{"compound": "AlB2Ir5Mg2", "space_group": "No. 127", "method": "r2SCAN meta-GGA", "mean atomic volume [A^3/atom]": 12.9}
{"compound": "CuGeInS4", "space_group": "No. 82", "method": "r2SCAN+rVV10", "mean atomic volume [A^3/atom]": 21.2}
{"compound": "ScHfSn", "space_group": "P4/nmm", "method": "DFT-LDA", "mean atomic volume [A^3/atom]": 21.9}
{"compound": "BiGa16La15O48", "space_group": "No. 155", "method": "HSE06 hybrid DFT", "mean atomic volume [A^3/atom]": 11.7}